Li₂CaI₄ (C2/m, #12) | PET-OMat-S (machine-learned potential) (remark: without LO-TO splitting) | highest-frequency Γ mode without LO–TO splitting: 296 cm^-1
wurtzite-kesterite silver zinc tin sulfide, +0.75% (001) biaxial strain | PET-MAD-S 1.6 (machine-learned potential) (remark: without LO-TO splitting) | highest-frequency Γ mode without LO–TO splitting: 333 cm^-1
ZrNbN₂ (P4/mmm, #123), +3.38% shear deformation between [110] and [001] | HSE (remark: without LO-TO splitting) | highest-frequency Γ mode without LO–TO splitting: 538 cm^-1
Y5SbP4 (Immm) | r²SCAN (remark: without LO-TO splitting) | highest-frequency Γ mode without LO–TO splitting: 307 cm^-1
W₂B₃ (Imm2, #44) | r²SCAN (remark: without LO-TO splitting) | highest-frequency Γ mode without LO–TO splitting: 824 cm^-1
TiMo₂S₄Se₂ (P3̄m1, #164) | r2SCAN+rVV10 (remark: without LO-TO splitting) | highest-frequency Γ mode without LO–TO splitting: 424 cm^-1
Rb₄Li₂BiSb (Amm2, #38) | HSE (remark: without LO-TO splitting) | highest-frequency Γ mode without LO–TO splitting: 425 cm^-1
YNi₄Al (Cmmm, #65) | HSE (remark: without LO-TO splitting) | highest-frequency Γ mode without LO–TO splitting: 387 cm^-1
Hf₄Nb₄InSn (Cmmm, #65) | r²SCAN (remark: without LO-TO splitting) | highest-frequency Γ mode without LO–TO splitting: 222 cm^-1
MgZn₂O₃ (I4/mmm, #139), -0.8% (001) biaxial strain | GGA-PBEsol (remark: without LO-TO splitting) | highest-frequency Γ mode without LO–TO splitting: 509 cm^-1
WMoRhAg (Pmmm, #47) | r²SCAN (remark: without LO-TO splitting) | highest-frequency Γ mode without LO–TO splitting: 224 cm^-1
Na₃InP₂ (Ibam, #72), -2% (001) biaxial strain | r²SCAN (remark: without LO-TO splitting) | highest-frequency Γ mode without LO–TO splitting: 299 cm^-1
TiGe (P6₃/mmc, #194) | r²SCAN (remark: without LO-TO splitting) | highest-frequency Γ mode without LO–TO splitting: 308 cm^-1
InAlP₂ (R3m, #160) | r²SCAN (remark: without LO-TO splitting) | highest-frequency Γ mode without LO–TO splitting: 446 cm^-1
Fr₂GeCl₄ (I4/mmm, #139) | r²SCAN (remark: without LO-TO splitting) | highest-frequency Γ mode without LO–TO splitting: 182 cm^-1
ZnHg₄SSeTe₃ (Cm, #8) | GGA-PBEsol (remark: without LO-TO splitting) | highest-frequency Γ mode without LO–TO splitting: 243 cm^-1